Calculated properties

According to r2SCAN, the (211) surface plane of SrPd<sub>2</sub>Au<sub>4</sub> intermetallic (space group I4/mmm, tetragonal) has an electron work function of 4.26 eV.